We ran hybrid DFT (HSE06) on cubic TiRu₂ (Fd3̄m, cubic) (on the lattice of TiCo2) and found that its lowest optical phonon at the zone centre (negative if imaginary) is -158.1 cm⁻¹. When tetragonal CaLa₂Zn₃ (P4/mmm, tetragonal) is calculated with hybrid DFT (HSE06), the density of states within about 0.2 eV of the Fermi level is 0.630 states/eV per atom, the shear modulus (Hill average) is 26.29 GPa, the Young's modulus (Hill average) is 64.76 GPa, the elastic constant C11 is 66.52 GPa, the elastic constant C12 is 31.94 GPa and the elastic constant C13 is 24.00 GPa. When trigonal AgRhS₂ (P3̄m1, trigonal) is calculated with vdW-DF-cx, the volume is 17 Å³/atom. We ran DFT (PBEsol) on orthorhombic Mg₄Bi₂AsPO₁₂ (Amm2, orthorhombic) and found that its volume is 13 Å³/atom. We ran DFT (PBEsol) on trigonal Cd₂PbS₂Te (P3m1, trigonal) and found that its mean electron effective mass is 0.25 m_e. We ran DFT (PBEsol) on tetragonal LiAgSc₂S₄ (I4̄, tetragonal) (remark: without LO-TO splitting) and found that its highest zone-center phonon frequency is 354 cm-1. When orthorhombic ZrNiSi (Pnma, orthorhombic) is calculated with PET-OMAD-S (machine-learned potential) (remark: without LO-TO splitting), the highest zone-center phonon frequency is 401 cm-1. We ran PET-MAD-S 1.6 (machine-learned potential) on B2PSb (P-4m2) (+2.25% shear strain between [110] and [001]) and found that its mean lattice thermal conductivity at 300 K is 178.5 W/(m K), its lattice thermal conductivity across the c axis at 300 K is 193.4 W/(m K), its lattice thermal conductivity along the c axis at 300 K is 148.8 W/(m K) and its mean lattice thermal conductivity at 300 K with a single isotope of each element is 230.2 W/(m K). We ran hybrid DFT (HSE06) on tetragonal Ru₂CuAl (I4/mmm, tetragonal) (on the lattice of Pt2CuAl) and found that its computed band gap is 0.0 eV. When triclinic IrSnTe₄ (P1̄, triclinic) is calculated with rMS-RPBEl, the computed band gap is 0.0 eV. We ran rVV10 on Sn3VS7Te (P3m1) (on the lattice of Sn3ZrS7Te) and found that its net magnetic moment is 0.1 μB/atom. When cubic TaNiCu₄ (F4̄3m, cubic) (on the lattice of TaPtCu4) is calculated with DFT (PBEsol), the lowest optical phonon at the zone centre (negative if imaginary) is 80.44 cm⁻¹. When tetragonal NiCu₂Si (I4̄m2, tetragonal) is calculated with DFT (r2SCAN), the formation energy is -0.2 eV/atom. We ran rVV10 on trigonal Hf₂ZrSnSe₈ (P3m1, trigonal) and found that its volume is 26 Å³/atom. We ran DFT (LDA) on rhombohedral Zn₅S₂Se₂Te (R3m, rhombohedral) (remark: doubtful: the gap is so narrow that the bands may be inverted) and found that its mean electron effective mass is 0.10 m_e. When rhombohedral KB₂SbO₆ (R3̄, rhombohedral) is calculated with DFT (PBEsol), the formation energy is -2.1 eV/atom. When CdB2O4 (Cccm) (-0.8% uniaxial strain along [100]) is calculated with DFT (r2SCAN), the lowest optical phonon at the zone centre (negative if imaginary) is 47.44 cm⁻¹, the mean electronic relative permittivity is 3.253 and the long-wavelength refractive index (mean over directions) is 1.804. When RbBrCl2 (R-3m) is calculated with PBE0, the computed band gap is 4.5 eV. When tetragonal Ca₄CdAs (P4/mmm, tetragonal) is calculated with DFT (r2SCAN), the resistivity times mean free path, ρλ (along c) is 88.68 10⁻¹⁶ Ω m². We ran DFT (LDA) on hexagonal WS₂ (P6₃mc, hexagonal) and found that its density of states within about 0.2 eV of the Fermi level is 0.394 states/eV per atom. When trigonal HgAlSI (P3m1, trigonal) is calculated with rVV10 (remark: without LO-TO splitting), the highest zone-center phonon frequency is 427 cm-1. We ran DFT (r2SCAN) on tetragonal Co₂WAl (P4/mmm, tetragonal) and found that its density is 11.37 g/cm³, its mean distance to the nearest neighbour is 2.475 Å, its lattice constant a is 2.706 Å, its lattice constant c is 6.555 Å and its mean distance from the Co site to its 14 nearest neighbours is 2.683 Å. When In3BSbPAs2 (Cm) is calculated with PET-MAD-S 1.6 (machine-learned potential), the shear modulus (Hill average) is 27.37 GPa, the Young's modulus (Hill average) is 71.38 GPa, the Poisson's ratio (Hill average) is 0.304, the Vickers hardness (empirical estimate) is 4.132 GPa, the longitudinal speed of sound in a polycrystal is 4.207 km/s and the transverse speed of sound in a polycrystal is 2.232 km/s. We ran DFT (LDA) on rhombohedral MgZnGe₂O₆ (R3, rhombohedral) and found that its hole mass (harmonic mean over directions) is 2.039 m_e, its shear modulus (Hill average) is 88.41 GPa, its Young's modulus (Hill average) is 231.0 GPa, its highest zone-centre vibration of the computed cell is 710.6 cm⁻¹, its energy of mixing from MgGeO3 and ZnGeO3 in the R-3 structure is -3.680 meV/atom and its Poisson's ratio (Hill average) is 0.307.